Calculated properties

[r2SCAN meta-GGA] orthorhombic CuNiIrS4 (Imma), aluminum dopant on an iridium site (Al_Ir), 1 out of 4: density of states N(E) averaged over approximately E_F ± 0.4 eV = 0.422 states/eV per atom
[HISS] Fe4CoNi11 (P4/mmm): density of states N(E) averaged over approximately E_F ± 0.4 eV = 0.201 states/eV per atom, spin polarisation near the Fermi level = -19.32 %, maximum spin magnetic moment on a single atom = 3.599 μ_B
[optB88-vdW] tetragonal Hf3ZrRh2 (P4mm): density of states N(E) averaged over approximately E_F ± 0.4 eV = 0.775 states/eV per atom
[OFR2] tetragonal MnPdNiGa (I-4m2): density of states N(E) averaged over approximately E_F ± 0.4 eV = 0.452 states/eV per atom, spin polarisation near the Fermi level = -10.07 %, maximum spin magnetic moment on a single atom = 3.676 μ_B
[GGA-PBEsol] cubic HfIrCu4 (F-43m), cobalt dopant on an iridium site (Co_Ir), 1 out of 4: density of states N(E) averaged over approximately E_F ± 0.4 eV = 0.669 states/eV per atom, spin polarisation near the Fermi level = -13.22 %, net magnetic moment of the simulation cell (spin only) = 0.992 μ_B, maximum spin magnetic moment on a single atom = 1.007 μ_B
[GGA-PBEsol] Hf2Ge (I4/mcm), Bi substituting for Ge, 1 in 8: density of states N(E) averaged over approximately E_F ± 0.4 eV = 0.417 states/eV per atom
[r2SCAN+SOC] Hf2Nb2Ti3C7 (R-3m), B substituting for C (next to 3 Hf and 3 Nb), 14.3% B: density of states N(E) averaged over approximately E_F ± 0.4 eV = 0.216 states/eV per atom
[GGA-PBEsol] orthorhombic HfW2MoSi8 (Fmmm), arsenic dopant on a silicon site (As_Si) (next to 1 Mo, 5 Si and 4 W), 1 out of 16: density of states N(E) averaged over approximately E_F ± 0.4 eV = 0.279 states/eV per atom